First-principles data

With vdW-DF-cx, we obtain for tetragonal Ta-Nb-In compound Ta2NbIn (P4/mmm, tetragonal) (in the unit cell of Zr2NbIn) (remark: doubtful) a mean Fermi velocity of 3.301 10⁵ m/s.
Calculations on Au2AgAl (P4/mmm) with optB88-vdW (remark: doubtful) yield a mean Fermi velocity of 9.983 10⁵ m/s.